The etch step (*O)Si(CH3)3 + HF(g) + HF(g) → (*O)SiF(CH3)2 + CH4(g) + HF(g) (HF replacing CH3, with a second HF as the proton's relay) on tetragonal α-cristobalite SiO2(101) slab covered by 2.4 OSi(CH3)3 and 2.4 OH per nm² (1.63 nm² cell) was studied in HSE06-D3(BJ)//r2SCAN+rVV10 (remark: not checked against measurements; a better way to the gas may need less), where its desorption energy of both gaseous products equals 0.45 eV.